Computed values

According to r2SCAN+rVV10, Cd2K2OSe2 [C2/m] has a mean Bader basin volume (K) of 20.8 Å³, a mean Bader basin volume (Cd) of 19.8 Å³, a mean Bader basin volume (O) of 17.5 Å³ and a mean Bader basin volume (Se) of 36.9 Å³.
According to DFT-r2SCAN, Cu2MgO4 [I41/a] has a mean Bader basin volume (Cu) of 8.4 Å³, a mean Bader basin volume (Mg) of 5.0 Å³ and a mean Bader basin volume (O) of 11.3 Å³.